Calculated properties

## P-doped TiN(111)/4H-SiC(0001) interface (P on Si site), 3.05×10¹⁴ atoms/cm²
r2SCAN meta-GGA results
remark: the reference site may not be converged; a lone dopant may differ; an idealized interface; this method failed its lab check on Si and Ge
segregation energy (from the interior of 4H-SiC): -1.10 eV

## tetragonal ZnF$_2$(100) on a tetragonal AlInP$_2$(112) [zincblende (110)] substrate
r²SCAN+rVV10 with HSE06 band edges results
valence offset (film less substrate): -4.73 eV
conduction offset (film less substrate): -0.77 eV

## film of monoclinic MgV$_2$O$_6$(001) on tetragonal ScVO$_4$(101)
r²SCAN+rVV10 results
work of separation: 0.77 J/m²
shortest distance across: 2.09 Å
interface dipole: 0.63 eV

## β-(Al$_{0.75}$Ga$_{0.25}$)$_2$O$_3$/β-Al$_{1.25}$In$_{0.25}$Ga$_{0.5}$O$_3$ heterostructure grown on β-Al$_{1.25}$In$_{0.25}$Ga$_{0.5}$O$_3$(010)
a dielectric-dependent hybrid+SOC results
remark: this method failed a lab check: barrier for holes
hole barrier from the first layer into the second: 0.003 eV

## crystalline Ta$_3$WC$_4$ on an a-Al$_2$O$_3$ substrate, with 4.5 O/nm² at the interface
r2SCAN meta-GGA results
remark: a learned potential made the glass; this method failed its lab check
effective work function: 5.871 eV

## film of tetragonal BaSe$_3$(101) on rhombohedral Sb$_2$Te$_3$(0001)
r²SCAN+rVV10 results
work of separation: 0.35 J/m²
shortest distance across: 3.29 Å
interface dipole: -0.24 eV

## P-31m Ta2N(10-10) on P42/nmc HfO2(001)
r²SCAN+rVV10 results
shortest distance across: 2.10 Å
interface dipole: -0.58 eV

## TaNi3 on c-BN(110)
r2SCAN meta-GGA results
interface energy: 3.77 J/m²